DFT results

- β-Ga2O3, gallium-site titanium adjacent to an interstitial hydrogen atom, charge +1, spin 1/2, on the Ga site with 6 O at a mean 2.00 Å, about C1 symmetry, nucleus: Ga with 4 O at 1.83 to 1.88 Å, 3.46 Å from the atom with the most spin: PBEsol on HSE06 geometries (remark: rough, as it's sensitive to the k-mesh; the isotropic part lacks core polarization) Fermi contact term for ⁶⁹Ga 16.3 MHz, ⁶⁹Ga anisotropic hyperfine parameter b (A∥ = a + 2b) 0.48 MHz
- wurtzite GaN (P63mc), Mn on Ga's site next to P on N's site, charge 0, spin 2, about C3v symmetry, nucleus: Ga with 4 N at 1.92 to 1.96 Å, 3.25 Å from the atom with the most spin, mean of 6 alike: HSE06 (remark: the isotropic part lacks core polarization) Fermi contact term for ⁶⁹Ga 16.5 MHz, ⁶⁹Ga anisotropic hyperfine parameter b (A∥ = a + 2b) 1.03 MHz